Crystal  Space group  System  Theory  Remark  Result
U$_2$N$_2$Te  I4/mmm  -  r2SCAN meta-GGA  -  ω$_p$ 0.90 eV; √⟨v_F²⟩ 1.27 ×10⁵ m/s; electrical resistivity times electron MFP 87.6 ×10⁻¹⁶ Ω m²; lowest free-carrier plasma energy 0.59 eV; plasma frequency along the direction where it is highest 1.02 eV; ρ × λ (best axis) 70.5 ×10⁻¹⁶ Ω m²
NiRh$_2$IrAl$_4$  R$\bar{3}$m  -  r2SCAN meta-GGA  -  Pugh ratio (K/G) 2.21
FeIr$_3$  Pm$\bar{3}$m  -  r2SCAN meta-GGA  -  principal component of the electric field gradient at the iridium site -5.60 ×10²¹ V/m²; iridium electric field gradient (EFG) asymmetry parameter 0.00; magnitude of e²qQ/h at the Ir site 111 MHz; Ir NQR frequency ν$_{NQR}$ (highest line) 55.3 MHz
Ta$_3$S$_2$  Aem2  -  r²SCAN with spin–orbit coupling  The undoped crystal's own electrons and holes change the coefficient by 10 μV/K or more up to 10²⁰ per cm³ at 300 K, up to 10²⁰ at 600 K and up to 10²¹ at 900 K, and the second set's often at heavier doping and lower temperature too. Those values hang on the overlap, and on giving electrons and holes the same relaxation time. r2SCAN can close a real gap  Seebeck coefficient α at 300 K without doping 5 uV/K; Seebeck coefficient α at 600 K without doping 8 uV/K
NaFeS$_2$  C2/m  -  r²SCAN with spin–orbit coupling  -  orbital moment of Fe with magnetisation in the [0.28 0 1] direction 0.032 Bohr magnetons; m$_{orb}$(Fe) for M ∥ [3 0 $\bar{1}$] 0.032 Bohr magnetons
TaNiB$_2$  Pnma  p-type conduction  HSE06 with spin–orbit coupling  -  thermopower at 300 K for a doping level of 1e+18 cm⁻³ 4 uV/K; thermopower at 300 K for a doping level of 1e+21 cm⁻³ 6 uV/K
HgIn$_2$Te$_2$Se$_2$  P1  -  r²SCAN+rVV10  -  principal component of the electric field gradient at the mercury site 4.15 ×10²¹ V/m²; mercury electric field gradient (EFG) asymmetry parameter 0.91; magnitude of e²qQ/h at the Hg site 38.8 MHz; Hg NQR frequency ν$_{NQR}$ (highest line) 21.9 MHz
Cd(0001)/Bi$_4$Ge$_3$O$_{12}$(100) interface  -  -  r²SCAN+rVV10 with HSE06 band edges  this method failed a lab check: a barrier's change between two metals on one substrate  electron Schottky barrier 1.25 eV
tetragonal scheelite bismuth orthovanadate  -  vacancy on the bismuth sublattice (v$_{\mathrm{Bi}}$)  r²SCAN with HSE06 band edges  -  (+1/−3) CTL above the VBM 0.88 eV; (+1/−3) CTL below the CBM 2.41 eV
La$_4$NiCu$_3$  Pmm2  -  r2SCAN meta-GGA  -  net magnetic moment μ 0.01 μB per atom
CaAuZn2Sn  I4mm  -  r2SCAN meta-GGA  -  principal component of the electric field gradient at the gold site -8.16 ×10²¹ V/m²; gold electric field gradient (EFG) asymmetry parameter 0.00
BaPd$_3$  R$\bar{3}$m  -  r²SCAN with spin–orbit coupling  -  MAE density 0.12 MJ/m³; MAE 0.020 meV per magnetic atom